| Crystal | Space group | System | Theory | Remark | Result |
|---|---|---|---|---|---|
| 3C-SiC | - | La(C), charge +3, La relaxed off the site, no free-carrier scattering, 1e20 defects/cm³ | PBEsol (partly with r2SCAN force constants) + T-matrix and Boltzmann transport | the same calculation in r2SCAN missed its lab check on dopants that give free carriers; from a small supercell, whose images affect the defect strongly | mean inverse phonon lifetime at 2 THz from the defect mass difference alone 2.2 ns⁻¹; mean inverse phonon lifetime at 3 THz from the defect mass difference alone 23 ns⁻¹; mean inverse phonon lifetime at 4 THz from the defect mass difference alone 270 ns⁻¹; mean inverse phonon lifetime at 6 THz from the defect mass difference alone 170 ns⁻¹; mean inverse phonon lifetime at 8 THz from the defect mass difference alone 71 ns⁻¹; mean inverse phonon lifetime at 12 THz from the defect mass difference alone 90 ns⁻¹ |
| wurtzite AlN | - | Au(Al), charge +1, 3 unpaired electrons, no free-carrier scattering, 1e20 defects/cm³ | HSE06 (partly with r2SCAN force constants) + T-matrix and Boltzmann transport | the same calculation in r2SCAN missed its lab check on dopants that give free carriers; leaves out scattering by the defect's spin or reorientation; from a small supercell, whose images affect the defect strongly | mean inverse phonon lifetime at 2 THz from the defect mass difference alone 9.3 ns⁻¹; mean inverse phonon lifetime at 3 THz from the defect mass difference alone 200 ns⁻¹; mean inverse phonon lifetime at 4 THz from the defect mass difference alone 490 ns⁻¹; mean inverse phonon lifetime at 6 THz from the defect mass difference alone 82 ns⁻¹; mean inverse phonon lifetime at 8 THz from the defect mass difference alone 57 ns⁻¹; mean inverse phonon lifetime at 12 THz from the defect mass difference alone 77 ns⁻¹ |
| α-Al2O3 | R-3c | Si(O), charge +4, Si relaxed off the site, like an interstitial beside a vacancy, no free-carrier scattering, 1e20 defects/cm³ | r2SCAN + T-matrix and Boltzmann transport | this method missed its lab check on dopants that give free carriers | mean inverse phonon lifetime at 2 THz from the defect mass difference alone 0.014 ns⁻¹; mean inverse phonon lifetime at 3 THz from the defect mass difference alone 0.075 ns⁻¹; mean inverse phonon lifetime at 4 THz from the defect mass difference alone 0.26 ns⁻¹; mean inverse phonon lifetime at 6 THz from the defect mass difference alone 1.8 ns⁻¹; mean inverse phonon lifetime at 8 THz from the defect mass difference alone 6.3 ns⁻¹; mean inverse phonon lifetime at 12 THz from the defect mass difference alone 22 ns⁻¹ |
| ZnInGaO4 | R3m | Au(Zn), ordered model, charge +1, no free-carrier scattering, 1e20 defects/cm³ | PBEsol (partly with r2SCAN force constants) + T-matrix and Boltzmann transport | the same calculation in r2SCAN missed its lab check on dopants that give free carriers; the real, disordered material conducts heat much less well | mean inverse phonon lifetime at 0.5 THz from the defect mass difference alone 0.024 ns⁻¹; mean inverse phonon lifetime at 1 THz from the defect mass difference alone 0.53 ns⁻¹; mean inverse phonon lifetime at 1.5 THz from the defect mass difference alone 5.2 ns⁻¹; mean inverse phonon lifetime at 2 THz from the defect mass difference alone 89 ns⁻¹; mean inverse phonon lifetime at 3 THz from the defect mass difference alone 54 ns⁻¹; mean inverse phonon lifetime at 4 THz from the defect mass difference alone 35 ns⁻¹ |
| zinc-blende GaAs | - | C(As), charge -1, no free-carrier scattering, 1e20 defects/cm³ | HSE06 (partly with r2SCAN force constants) + T-matrix and Boltzmann transport | the same calculation in r2SCAN missed its lab check on dopants that give free carriers | mean inverse phonon lifetime at 0.5 THz from the defect mass difference alone 0.0082 ns⁻¹; mean inverse phonon lifetime at 1 THz from the defect mass difference alone 0.14 ns⁻¹; mean inverse phonon lifetime at 1.5 THz from the defect mass difference alone 0.78 ns⁻¹; mean inverse phonon lifetime at 2 THz from the defect mass difference alone 3.9 ns⁻¹; mean inverse phonon lifetime at 3 THz from the defect mass difference alone 22 ns⁻¹; mean inverse phonon lifetime at 4 THz from the defect mass difference alone 7.7 ns⁻¹ |
| zinc-blende GaP | F-43m | Si on Ga's site, charge +1, no free-carrier scattering, 1e20 defects/cm³ | r2SCAN + T-matrix and Boltzmann transport | this method missed its lab check on dopants that give free carriers | mean inverse phonon lifetime at 0.5 THz from the defect mass difference alone 0.0032 ns⁻¹; mean inverse phonon lifetime at 1 THz from the defect mass difference alone 0.054 ns⁻¹; mean inverse phonon lifetime at 1.5 THz from the defect mass difference alone 0.30 ns⁻¹; mean inverse phonon lifetime at 2 THz from the defect mass difference alone 1.2 ns⁻¹; mean inverse phonon lifetime at 3 THz from the defect mass difference alone 11 ns⁻¹ |
| zinc-blende GeSi | - | Al(Si), ordered model, charge -1, no free-carrier scattering, 1e20 defects/cm³ | r2SCAN + T-matrix and Boltzmann transport | this method missed its lab check on dopants that give free carriers; the change in the bonds probably reaches beyond the atoms calculated; the real, disordered material conducts heat much less well | mean inverse phonon lifetime at 0.5 THz from the defect mass difference alone 2.2e-06 ns⁻¹; mean inverse phonon lifetime at 1 THz from the defect mass difference alone 3.8e-05 ns⁻¹; mean inverse phonon lifetime at 1.5 THz from the defect mass difference alone 0.00021 ns⁻¹; mean inverse phonon lifetime at 2 THz from the defect mass difference alone 0.00087 ns⁻¹; mean inverse phonon lifetime at 3 THz from the defect mass difference alone 0.011 ns⁻¹; mean inverse phonon lifetime at 4 THz from the defect mass difference alone 0.012 ns⁻¹ |
| MgO | Fm-3m | S on O's site, neutral, 1e20 defects/cm³ | PBEsol (partly with r2SCAN force constants) + T-matrix and Boltzmann transport | the same calculation in r2SCAN missed its lab check | mean inverse phonon lifetime at 2 THz from the defect mass difference alone 0.043 ns⁻¹; mean inverse phonon lifetime at 3 THz from the defect mass difference alone 0.23 ns⁻¹; mean inverse phonon lifetime at 4 THz from the defect mass difference alone 0.79 ns⁻¹; mean inverse phonon lifetime at 6 THz from the defect mass difference alone 5.3 ns⁻¹; mean inverse phonon lifetime at 8 THz from the defect mass difference alone 13 ns⁻¹; mean inverse phonon lifetime at 12 THz from the defect mass difference alone 20 ns⁻¹ |
| bixbyite In2O3 | Ia-3 | Ti on In's site, C2-symmetric In site, charge +1, no free-carrier scattering, 1e20 defects/cm³ | PBEsol (partly with r2SCAN force constants) + T-matrix and Boltzmann transport | the same calculation in r2SCAN missed its lab check on dopants that give free carriers | mean inverse phonon lifetime at 0.5 THz from the defect mass difference alone 0.0057 ns⁻¹; mean inverse phonon lifetime at 1 THz from the defect mass difference alone 0.087 ns⁻¹; mean inverse phonon lifetime at 1.5 THz from the defect mass difference alone 0.43 ns⁻¹; mean inverse phonon lifetime at 2 THz from the defect mass difference alone 1.3 ns⁻¹; mean inverse phonon lifetime at 3 THz from the defect mass difference alone 6.8 ns⁻¹; mean inverse phonon lifetime at 4 THz from the defect mass difference alone 25 ns⁻¹ |
| monoclinic Ga2O3 | - | Sb(Ga), octahedral Ga site, neutral, 1e20 defects/cm³ | r2SCAN + T-matrix and Boltzmann transport | this method missed its lab check | mean inverse phonon lifetime at 1.5 THz from the defect mass difference alone 0.29 ns⁻¹; mean inverse phonon lifetime at 2 THz from the defect mass difference alone 1.3 ns⁻¹; mean inverse phonon lifetime at 3 THz from the defect mass difference alone 12 ns⁻¹; mean inverse phonon lifetime at 4 THz from the defect mass difference alone 28 ns⁻¹; mean inverse phonon lifetime at 6 THz from the defect mass difference alone 16 ns⁻¹ |
| wurtzite GaN | - | Zn(Ga), charge -1, no free-carrier scattering, 1e20 defects/cm³ | r2SCAN + T-matrix and Boltzmann transport | this method missed its lab check on dopants that give free carriers | mean inverse phonon lifetime at 1 THz from the defect mass difference alone 0.00018 ns⁻¹; mean inverse phonon lifetime at 1.5 THz from the defect mass difference alone 0.00092 ns⁻¹; mean inverse phonon lifetime at 2 THz from the defect mass difference alone 0.0031 ns⁻¹; mean inverse phonon lifetime at 3 THz from the defect mass difference alone 0.019 ns⁻¹; mean inverse phonon lifetime at 4 THz from the defect mass difference alone 0.11 ns⁻¹; mean inverse phonon lifetime at 6 THz from the defect mass difference alone 0.59 ns⁻¹ |
| cubic diamond (C) | - | O(C), charge -1, 1 unpaired electron, no free-carrier scattering, 1e20 defects/cm³ | HSE06 (partly with r2SCAN force constants) + T-matrix and Boltzmann transport | the same calculation in r2SCAN missed its lab check on dopants that give free carriers; leaves out scattering by the defect's spin or reorientation; rough, as its spin state depends on the k-points | mean inverse phonon lifetime at 4 THz from the defect mass difference alone 0.0045 ns⁻¹; mean inverse phonon lifetime at 6 THz from the defect mass difference alone 0.024 ns⁻¹; mean inverse phonon lifetime at 8 THz from the defect mass difference alone 0.085 ns⁻¹; mean inverse phonon lifetime at 12 THz from the defect mass difference alone 0.60 ns⁻¹; mean inverse phonon lifetime at 16 THz from the defect mass difference alone 3.7 ns⁻¹; mean inverse phonon lifetime at 24 THz from the defect mass difference alone 10 ns⁻¹ |
| monoclinic HfO2 | - | Al(Hf), charge -1, no free-carrier scattering, 1e20 defects/cm³ | PBEsol (partly with r2SCAN force constants) + T-matrix and Boltzmann transport | the same calculation in r2SCAN missed its lab check on dopants that give free carriers; the host's anharmonic force constants fit less well than usual | mean inverse phonon lifetime at 1.5 THz from the defect mass difference alone 0.76 ns⁻¹; mean inverse phonon lifetime at 2 THz from the defect mass difference alone 2.3 ns⁻¹; mean inverse phonon lifetime at 3 THz from the defect mass difference alone 12 ns⁻¹; mean inverse phonon lifetime at 4 THz from the defect mass difference alone 38 ns⁻¹; mean inverse phonon lifetime at 6 THz from the defect mass difference alone 51 ns⁻¹; mean inverse phonon lifetime at 8 THz from the defect mass difference alone 19 ns⁻¹ |
| BN | F-43m | Sb(B), neutral, 1e20 defects/cm³ | r2SCAN + T-matrix and Boltzmann transport | this method missed its lab check | mean inverse phonon lifetime at 3 THz from the defect mass difference alone 2.8 ns⁻¹; mean inverse phonon lifetime at 4 THz from the defect mass difference alone 15 ns⁻¹; mean inverse phonon lifetime at 6 THz from the defect mass difference alone 660 ns⁻¹; mean inverse phonon lifetime at 8 THz from the defect mass difference alone 250 ns⁻¹; mean inverse phonon lifetime at 12 THz from the defect mass difference alone 66 ns⁻¹; mean inverse phonon lifetime at 16 THz from the defect mass difference alone 57 ns⁻¹ |
| B3 AlAs | - | vanadium incorporated on the Al sublattice, neutral, 2 unpaired electrons, 1e20 defects/cm³ | r2SCAN + T-matrix and Boltzmann transport | this method missed its lab check; leaves out scattering by the defect's spin or reorientation | mean inverse phonon lifetime at 0.5 THz from the defect mass difference alone 0.0016 ns⁻¹; mean inverse phonon lifetime at 1 THz from the defect mass difference alone 0.030 ns⁻¹; mean inverse phonon lifetime at 1.5 THz from the defect mass difference alone 0.20 ns⁻¹; mean inverse phonon lifetime at 2 THz from the defect mass difference alone 1.1 ns⁻¹; mean inverse phonon lifetime at 3 THz from the defect mass difference alone 8.9 ns⁻¹; mean inverse phonon lifetime at 4 THz from the defect mass difference alone 5.7 ns⁻¹ |
| zinc-blende InAs | - | Zr(In), charge +1, no free-carrier scattering, 1e20 defects/cm³ | HSE06 (partly with r2SCAN force constants) + T-matrix and Boltzmann transport | the same calculation in r2SCAN missed its lab check on dopants that give free carriers | mean inverse phonon lifetime at 0.5 THz from the defect mass difference alone 0.0024 ns⁻¹; mean inverse phonon lifetime at 1 THz from the defect mass difference alone 0.060 ns⁻¹; mean inverse phonon lifetime at 1.5 THz from the defect mass difference alone 0.93 ns⁻¹; mean inverse phonon lifetime at 2 THz from the defect mass difference alone 3.3 ns⁻¹ |
| zincite (ZnO) | - | Sc(Zn), charge +1, no free-carrier scattering, 1e20 defects/cm³ | HSE06 (partly with r2SCAN force constants) + T-matrix and Boltzmann transport | the same calculation in r2SCAN missed its lab check on dopants that give free carriers | mean inverse phonon lifetime at 1.5 THz from the defect mass difference alone 0.077 ns⁻¹; mean inverse phonon lifetime at 2 THz from the defect mass difference alone 0.26 ns⁻¹; mean inverse phonon lifetime at 3 THz from the defect mass difference alone 2.6 ns⁻¹; mean inverse phonon lifetime at 4 THz from the defect mass difference alone 7.6 ns⁻¹ |
| cassiterite (SnO2) | - | H(O), charge +1, no free-carrier scattering, 1e20 defects/cm³ | r2SCAN + T-matrix and Boltzmann transport | this method missed its lab check on dopants that give free carriers; rough, as a distortion around the defect is nearly unstable | mean inverse phonon lifetime at 1.5 THz from the defect mass difference alone 0.011 ns⁻¹; mean inverse phonon lifetime at 2 THz from the defect mass difference alone 0.031 ns⁻¹; mean inverse phonon lifetime at 3 THz from the defect mass difference alone 0.12 ns⁻¹; mean inverse phonon lifetime at 4 THz from the defect mass difference alone 0.50 ns⁻¹; mean inverse phonon lifetime at 6 THz from the defect mass difference alone 4.1 ns⁻¹; mean inverse phonon lifetime at 8 THz from the defect mass difference alone 14 ns⁻¹ |
| wurtzite BeO | - | N(O), charge -1, no free-carrier scattering, 1e20 defects/cm³ | PBEsol (partly with r2SCAN force constants) + T-matrix and Boltzmann transport | the same calculation in r2SCAN missed its lab check on dopants that give free carriers; the change in the bonds probably reaches beyond the atoms calculated | mean inverse phonon lifetime at 3 THz from the defect mass difference alone 0.0025 ns⁻¹; mean inverse phonon lifetime at 4 THz from the defect mass difference alone 0.0081 ns⁻¹; mean inverse phonon lifetime at 6 THz from the defect mass difference alone 0.043 ns⁻¹; mean inverse phonon lifetime at 8 THz from the defect mass difference alone 0.16 ns⁻¹; mean inverse phonon lifetime at 12 THz from the defect mass difference alone 1.3 ns⁻¹; mean inverse phonon lifetime at 16 THz from the defect mass difference alone 1.8 ns⁻¹ |